Simulation summary

Calculations on RbZnBr3 (Cmc21) with DFT-HSE06 yield a calculated least direct gap of 4.81 eV, a calculated band gap with spin-orbit coupling of 4.68 eV and a calculated least direct gap with spin-orbit coupling of 4.68 eV. Calculations on ZnRuCoY2 (Imm2) with DFT-r2SCAN yield a resistivity times mean free path along worst axis of 30.4 ×10⁻¹⁶ Ω m². Calculations on ZnMnP2O7 (P-1) with DFT-HSE06 yield a sizes of the largest moments within atomic spheres (Mn) of 4.12 μB. Calculations on Ca2Pt5Be4 (Fmmm) with DFT-r2SCAN yield a field gradient Vzz (Ca) of 2.29 ×10²¹ V/m², a field gradient's asymmetry (Ca) of 0.79, a quadrupole coupling size (Ca) of 2.25 MHz, a highest NQR line (Ca) of 0.451 MHz, a field gradient Vzz (Be) of -0.47 ×10²¹ V/m² and a field gradient's asymmetry (Be) of 0.74.